rock-salt ScSe in Fm-3m, +1.5% biaxial strain in the (110) plane, other dimensions held by r2SCAN-L -> density of states within about 0.2 eV of the Fermi level 0.677 states/eV per atom, mean Fermi velocity 5.958 10⁵ m/s, energy relative to the unstrained cell 5.207 meV/atom, mean in-plane stress, positive in tension 2.836 GPa
InCuIrZr in F-43m, No. 216 by GGA-PBEsol -> density of states within about 0.2 eV of the Fermi level 0.699 states/eV per atom, mean Fermi velocity 3.728 10⁵ m/s, shear modulus (Hill average) 41.33 GPa, Young's modulus (Hill average) 114.7 GPa, elastic constant C11 192.8 GPa, elastic constant C12 158.4 GPa
MAX-phase GaV2C, uniaxial [11-20] strain of +3.6%, laterally clamped by HSE -> density of states within about 0.2 eV of the Fermi level 0.429 states/eV per atom, energy relative to the unstrained cell 16.69 meV/atom, uniaxial stress, positive in tension 12.03 GPa
TiAuZn2 in F-43m, on the lattice of TiPdZn2 by HSE -> density of states within about 0.2 eV of the Fermi level 0.370 states/eV per atom, mean Fermi velocity 5.410 10⁵ m/s
CuRhMo2 in Pmmm, No. 47, keeping the Mo2RhPt lattice by HISS -> density of states within about 0.2 eV of the Fermi level 0.532 states/eV per atom, mean Fermi velocity 5.421 10⁵ m/s
Rh2YB2 in Fddd, No. 70, keeping the CaRh2B2 lattice by HSE -> density of states within about 0.2 eV of the Fermi level 0.310 states/eV per atom
YGa2 in Cmcm by BEEF-vdW -> density of states within about 0.2 eV of the Fermi level 0.518 states/eV per atom
Zn2AuSrGe in I4mm, No. 107 by OFR2 -> density of states within about 0.2 eV of the Fermi level 0.306 states/eV per atom
W2GaCuO6 in R3, No. 146 by HSE -> density of states within about 0.2 eV of the Fermi level 0.382 states/eV per atom
Ga3NPSb in P3m1, No. 156, external pressure of 4 GPa by mBEEF -> density of states within about 0.2 eV of the Fermi level 0.152 states/eV per atom
AlMn2Mo in Fm-3m, No. 225, (001) in-plane biaxial strain of -4.5%, no out-of-plane cell relaxation by rVV10 -> density of states within about 0.2 eV of the Fermi level 0.813 states/eV per atom, mean Fermi velocity 2.450 10⁵ m/s, spin polarisation near the Fermi level -58.88 %, largest spin moment on one atom 0.583 μB, energy relative to the unstrained cell 92.66 meV/atom, mean in-plane stress, positive in tension -28.05 GPa
ZrInSn in Cmcm by mBEEF -> density of states within about 0.2 eV of the Fermi level 0.483 states/eV per atom
CuLi2As in P6_3/mmc, No. 194 by HSEsol -> density of states within about 0.2 eV of the Fermi level 0.055 states/eV per atom
Hf2CSb in P6_3/mmc, No. 194 by HSE -> density of states within about 0.2 eV of the Fermi level 0.377 states/eV per atom, shear modulus (Hill average) 58.59 GPa, Young's modulus (Hill average) 156.3 GPa, elastic constant C11 197.2 GPa, elastic constant C12 152.4 GPa, elastic constant C13 106.6 GPa
Ag2PdY3 in P-3m1, No. 164 by LAK -> density of states within about 0.2 eV of the Fermi level 0.626 states/eV per atom
Cu3Ir2Pt in P-6m2, No. 187, +1.5% biaxial strain parallel to (0001) by optB88-vdW -> density of states within about 0.2 eV of the Fermi level 1.178 states/eV per atom, energy relative to the unstrained cell 8.474 meV/atom, mean in-plane stress, positive in tension 6.054 GPa
Au3Pt2 in R-3m, No. 166, +1% biaxial strain parallel to (0001) by r2SCAN+rVV10 -> density of states within about 0.2 eV of the Fermi level 0.446 states/eV per atom
InBaSiF in P4/nmm, No. 129 by v2-sregTM -> density of states within about 0.2 eV of the Fermi level 0.122 states/eV per atom
AlW in P4/nmm, No. 129 by HSE -> density of states within about 0.2 eV of the Fermi level 0.293 states/eV per atom, mean Fermi velocity 6.713 10⁵ m/s
ZnRh2Hf in Fm-3m, No. 225, keeping the HfAu2Zn lattice by SCAN -> density of states within about 0.2 eV of the Fermi level 0.259 states/eV per atom, mean Fermi velocity 4.121 10⁵ m/s
AlTiSi in P-62m, No. 189, keeping the ScAlSi lattice by GGA-PBEsol -> density of states within about 0.2 eV of the Fermi level 0.872 states/eV per atom
Rh2SrB2N in I4/mmm, No. 139 by DFT-LDA -> density of states within about 0.2 eV of the Fermi level 0.260 states/eV per atom
Zn4AuZr in P6/mmm, No. 191 by r²SCAN -> density of states within about 0.2 eV of the Fermi level 0.392 states/eV per atom, Drude plasma energy (mean over directions) 5.355 eV, Drude plasma energy (in the basal plane) 4.732 eV, Drude plasma energy (along c) 6.423 eV, resistivity times mean free path, ρλ (mean over directions) 12.08 10⁻¹⁶ Ω m², resistivity times mean free path, ρλ (in the basal plane) 14.78 10⁻¹⁶ Ω m²
GaIrMg in I4mm, No. 107 by DFT-LDA -> density of states within about 0.2 eV of the Fermi level 0.403 states/eV per atom, mean Fermi velocity 3.502 10⁵ m/s